According to DFT (r2SCAN), AuAl16Ti7O40 (Fmm2) has a D_calc of 4.06 g/cc, a ΔE vs. competing phases of 53 meV per atom and a cohesive energy (E_coh) of 6.35 eV/atom.
At the DFT (r2SCAN) level, interstitial P in UZrC2 (R-3m) shows a Δμ_tot of the cell upon incorporation of a single P atom of 0.24 μB.
According to DFT (LDA), LaPd6Si4 (P-6m2) (elements: metals) has a ΔE for the lowest-energy site swap of two unlike atoms of 1.31 eV.
At the r2SCAN+rVV10 level, the (0001) surface of BiSb2Te3 (P-3m1) shows a surface energy of 0.16 J/m^2.
At the DFT (r2SCAN) level, the (001) surface of W3GaAl3Ge2 (C2) shows a surface energy of 2.01 J/m^2.
According to DFT (r2SCAN), V5CAs3 (P63/mcm) has a volume per atom of 12.8 Å3/atom.
At the DFT (r2SCAN) level, the (001) surface of thortveitite-type Ca2As2O7 shows a surface energy of 0.76 J/m^2.
According to hybrid DFT (HSE06), Ga3SiCN3 (P3m1) has a theoretical band-gap energy of 3.48 eV.
At the hybrid DFT (HSE06) level, Na3Ti2Si2O8(PO4) (Cc) shows a theoretical smallest valence-to-conduction band separation at the same k-point of 4.74 eV.
At the r2SCAN+U+rVV10 level, Mg4NiO4(OH)2 (R-3m) shows an incompressibility of 115 GPa.
According to r2SCAN+U, at the ground state's structure, Ba3SrSb2O9 (P63/m) has an estimated depth of the Ce³⁺ 5d level below the conduction band edge of -0.38 eV.
According to DFT (r2SCAN), Cu2CdGeSeS3 (Cm) has a D_calc of 4.92 g/cc, a ΔE vs. competing phases of 14 meV per atom and a cohesive energy (E_coh) of 3.51 eV/atom.
According to RPBE, the (0001) surface of Ti4VGe3 (P-31m) has an energy of nitrogen adsorption with the revised Perdew–Burke–Ernzerhof (RPBE) functional of -2.41 eV.
According to DFT (r2SCAN), the (100) surface of Hf2Ni3Rh3 (Pmmm) has a surface energy of 2.51 J/m^2.
At the DFT (r2SCAN) level, Fe6Ge2Si (P-62m) shows a net magnetic moment μ of 1.46 μ_B/atom.
At the DFT (r2SCAN) level, MoP2 (Cmc21) shows a shear modulus G of 135 GPa and a tensile modulus of 325 GPa.